Simulation summary

Formula; Space group; System; Functional; Remark; Result
Al2Ga3InN6; P1; -; DFT (r2SCAN); -; effective mass of electrons 0.22 m₀
Al3Ni2; Immm; -2% equibiaxial strain in (100); optB88-vdW; -; electronic density of states near the Fermi level (within about 0.2 eV) 0.413 states/eV per atom
CrB-type CaSi; Cmcm; -3% uniaxial strain along [100], other dimensions held; DFT-PBEsol; -; "lowest optical phonon frequency at Γ (imaginary shown as negative) 161.8 1/cm; electron-phonon coupling strength λ 0.252; electronic mean free path at T = 300 K 9.339 nm"
Cl2Cs; I4/mmm; -1% uniaxial deformation along [100]; hybrid DFT (HSE06); -; calculated bandgap 3.4 eV
BaCuGa3; I4mm; on the lattice of BaCuSn3; DFT (r2SCAN); -; "mean nearest-neighbor separation 2.928 Å; average distance from the Ga site to the atoms in its nearest-neighbour shell 2.734 Å"
LiNSr2Te; P4/mmm; -; DFT-PBEsol; -; calculated bandgap 0.0 eV
Hg2OS; Cm; -; DFT-PBEsol; without LO-TO splitting; maximum zone-center phonon frequency (no LO-TO splitting) 432 1/cm
Hg4RhNi; I4/mmm; -; HISS; -; calculated bandgap 0.0 eV
AlO2SY; P4mm; -; DFT-PBEsol; -; "elastic modulus C33 177.4 GPa; elastic modulus C44 48.37 GPa; Poisson's ratio ν_H in the Hill approximation 0.268; polycrystalline P-wave velocity 7.243 km s⁻¹; speed of sound (shear waves, polycrystal) 4.081 km s⁻¹; elastic Debye temperature θ_D 556.0 K"
InKTe2; I-4m2; -; TPSS; -; calculated bandgap 0.6 eV
PdTl2Br6; Fm-3m; -; DFT (r2SCAN); -; volume per atom 30 Å^3/atom
AlAs3Ga4N2; R3m; -; PET-MAD-S 1.6 (machine-learned potential); -; lowest optical phonon frequency at Γ (imaginary shown as negative) 49.00 1/cm
PbGe; P3m1; on the lattice of SnGe; MACE-MPA-0 (machine-learned potential); -; lowest optical phonon frequency at Γ (imaginary shown as negative) 13.43 1/cm
Al2As3Ga; Imm2; under 3 GPa; DFT (r2SCAN); -; "lowest optical phonon frequency at Γ (imaginary shown as negative) 84.59 1/cm; mean κ_lat (T = 300 K) 51.74 W/m·K; directionally averaged lattice thermal conductivity at 300 K without isotope scattering 52.43 W/m·K"
BaCu2Mg2; I4/mmm; same cell size and shape as CaMg2Cu2; MACE-MPA-0 (machine-learned potential); without LO-TO splitting; maximum zone-center phonon frequency (no LO-TO splitting) 275 1/cm
Br6MgSn; R-3; -3% equibiaxial strain in (0001); SevenNet-0 (machine-learned potential); -; "strain energy 5.607 meV per atom; mean in-plane stress σ_∥ (positive = tensile) -1.004 GPa"